DFT results

Crystal, System, Method, Remark, Result
pristine am-Al2O3 surface, "C atom (bonded to 3 H and C; one of 2 alike) of intact adsorbed acetylacetone (enol), areal coverage of 0.90 per square nanometer", PBEsol ΔSCF on r2SCAN+rVV10 geometries, "one small patch, and a learned potential made the glass; at best metastable, as a reacted form is lower", "C 1s binding energy (referenced to the vacuum level of the adsorbate-free surface, calibrated to one measured line) 290.80 eV"
hydroxylated w-ZnO(0001) with a bridging OH coverage of 5.6 nm⁻², "C atom (in C5H14NOSn; bonded to 3 H and C; one of 2 alike) of the adsorbed product of the step O-Sn(iPr)(NMe2)2* + H2O → O-Sn(iPr)(NMe2)(OH)* + HNMe2 (earlier: Sn(iPr)(NMe2)3 binds at O-H and loses NMe2 as HNMe2), areal coverage of 0.92 per square nanometer", HSE06 ΔSCF on r2SCAN+rVV10 geometries, "its lab check passed, but had no case like this; the slab has an unscreened polarization field; the slab's own field lowers the top's lines by roughly 0.2 eV against the substrate's; the product may have lower forms", "C 1s binding energy (referenced to the vacuum level of the adsorbate-free surface, calibrated to one measured line) 288.22 eV"
bare C54-TiSi2(001), "C atom (in C3H8N; bonded to 2 H, N and C) of reacted Ti(NEtMe)4 (split into C9H24N3Ti (on Si and Ti) and C3H8N (on Ti)), coverage 0.64 per nm²", RPBE ΔSCF on r2SCAN+rVV10 geometries, "its lab check passed, but had no case like this; the thin slab distorts; the surface is metastable, as it has a lower form; other products may be lower", "C 1s BE (vs. E_F, one-point calibration to experiment) 285.47 eV"
"ZrO2(-111) (monoclinic, hydroxylated, bridging OH at 4.5 nm⁻²)", "C atom (bonded to 3 C and Ru; one of 2 alike) of intact adsorbed Ru(EtCp)2, areal coverage of 0.75 per square nanometer", PBEsol ΔSCF on r2SCAN+rVV10 geometries, "its lab check passed, but had no case like this", "C 1s binding energy (referenced to the vacuum level of the adsorbate-free surface, calibrated to one measured line) 289.69 eV"
bare monoclinic HfO2(-111), "C atom (bonded to 3 H and Pt, and to Hf of the surface) of intact adsorbed Pt(MeCp)Me3, coverage 0.76 per nm²", HSE06 ΔSCF on r2SCAN+rVV10 geometries, "its lab check passed, but had no case like this", "C 1s binding energy (referenced to the vacuum level of the adsorbate-free surface, calibrated to one measured line) 289.48 eV"
bare (100) face of TiN, "C atom (in C4H12NSi; bonded to 3 H and C; one of 2 alike) of the adsorbed product of the step SiH2(NEt2)2 → SiH2(NEt2)* + NEt2*, areal coverage of 0.86 per square nanometer", RPBE ΔSCF on r2SCAN+rVV10 geometries, "its lab check passed, but had no case like this; the program warned about the relaxation's electronic state; the product may have lower forms; the hole is probably overscreened in this small cell", "C 1s BE (vs. E_F, one-point calibration to experiment) 286.15 eV"
surface-hydroxylated anatase TiO2(001) (4.7 OH_t/nm²), "C atom (in C5H5Mg; bonded to H, 2 C and Mg; one of 5 alike) of the adsorbed product of the step O-H* + MgCp2 → O-Mg(C5H5)* + CpH, areal coverage of 0.78 per square nanometer", PBEsol ΔSCF on r2SCAN+rVV10 geometries, "its lab check passed, but had no case like this; the real surface's full reconstruction is left out; the product may have lower forms", "C 1s binding energy (referenced to the vacuum level of the adsorbate-free surface, calibrated to one measured line) 288.79 eV"
α-cristobalite SiO2(101) slab with single (Q3) silanols at a coverage of 4.9 nm⁻², "C atom (in C8H20HfN2; bonded to 2 H, N and C; C-N 1.47 Å, C-C 1.53 Å; one of 3 alike) of the adsorbed product of the step O-Hf(NEt2)3* + H → O-Hf(NEt2)2* + HNEt2 (earlier: Hf(NEt2)4 binds at O-H and loses NEt2 as HNEt2), areal coverage of 0.61 per square nanometer", PBEsol ΔSCF on r2SCAN+rVV10 geometries, "its lab check passed, but had no case like this; the product may have lower forms", "C 1s binding energy (referenced to the vacuum level of the adsorbate-free surface, calibrated to one measured line) 290.52 eV"